Calculated properties

single Na adatom on monolayer WS2 / r2SCAN+rVV10 (remark: this method missed its lab check on metal adatoms) / adsorption energy from the free atom (negative if bound): -0.937 eV
atomic Pt on a single HfS2 sheet (1T polytype, isolated adatom) / HSE06+D3(BJ)//r2SCAN+rVV10 (remark: the same calculation in r2SCAN+rVV10 missed its lab check on metal adatoms) / adsorption energy from the free atom (negative if bound): -4.475 eV
a single Y adatom on Rh(100) / RPBE (remark: the same calculation in r2SCAN+rVV10 missed its lab check on metal adatoms) / adsorption energy from the free atom (negative if bound): -6.063 eV
single Co adatom on the Al(111) surface whose outermost layer is one-quarter Mg / PBEsol (remark: the same calculation in r2SCAN+rVV10 missed its lab check on metal adatoms; the adatom is metastable, as it's lower once it enters or rearranges the surface; functionals disagree on its spin; the added element's arrangement is assumed) / adsorption energy from the free atom (negative if bound): -4.549 eV
a single Cu adatom on Au(111) under 3% of biaxial tension / RPBE (remark: the same calculation in r2SCAN+rVV10 missed its lab check on metal adatoms) / adsorption energy from the free atom (negative if bound): -2.302 eV
single Cl adatom on uncoated TiC(100) / RPBE (remark: not checked against measurements) / adsorption energy from the free atom (negative if bound): -2.314 eV
Nb adatom on Ti(0001) / PBEsol (remark: the same calculation in r2SCAN+rVV10 missed its lab check on metal adatoms; the program warned about an electronic state; functionals disagree on its spin) / adsorption energy from the free atom (negative if bound): -6.111 eV
single Co adatom on the Ru(0001) surface whose outermost layer is one-quarter Au / RPBE (remark: the same calculation in r2SCAN+rVV10 missed its lab check on metal adatoms; the added element's arrangement is assumed) / adsorption energy from the free atom (negative if bound): -3.558 eV
single tungsten adatom on a pseudomorphic ruthenium monolayer on tungsten (110) / RPBE (remark: the same calculation in r2SCAN+rVV10 missed its lab check on metal adatoms; a lower site may have been missed; the adatom is metastable, as it's lower once it enters or rearranges the surface; the clean slab's structure differs between functionals; the added element's arrangement is assumed) / adsorption energy from the free atom (negative if bound): -6.215 eV
a single Au adatom on monolayer 1T-ZrS2 / HSE06+D3(BJ)//r2SCAN+rVV10 (remark: the same calculation in r2SCAN+rVV10 missed its lab check on metal adatoms; the program warned about an electronic state; may depend on the cell and k-mesh) / adsorption energy from the free atom (negative if bound): -1.478 eV
a single Au adatom on Ag(111) under 3% of biaxial compression / PBEsol (remark: the same calculation in r2SCAN+rVV10 missed its lab check on metal adatoms) / adsorption energy from the free atom (negative if bound): -2.808 eV
single Ni adatom on Ni(111) with 3% in-plane biaxial tension / RPBE (remark: the same calculation in r2SCAN+rVV10 missed its lab check on metal adatoms) / adsorption energy from the free atom (negative if bound): -3.117 eV